A (110) film of Ta3W (about 9 Å thick, with Re for the outermost W) was studied in DFT-PBEsol, where its calculated band gap equals 0.00 eV.
AlIn$_{5}$ in Cmmm was studied in DFT-r2SCAN, where its calculated band gap equals 0.00 eV.